Calculated properties

nitratine (sodium nitrate) in R-3c, under an applied pressure of 8 GPa by DFT-LDA (remark: doubtful) => average electron effective mass 2.77 m0
Sb2Ga3N5 in R3m by PET-OMat-S (machine-learned potential) => C11 224.0 GPa, C12 86.68 GPa, C13 14.95 GPa, C33 70.96 GPa, C44 -58.06 GPa
AgNaO in I4/mmm by r2SCAN meta-GGA => ρ_calc 4.790 g/cc, average nearest-neighbor distance 2.148 Å, unit-cell edge length a 9.415 Å, c 4.595 Å, average distance from the Na site to its 4 nearest neighbors 2.325 Å; vs experiment: a = 9.52, c = 4.617 Å
TaVC2 in P4/mmm by DFT (PBE) => lowest zone-center optical phonon frequency (negative if imaginary) 197.6 cm^-1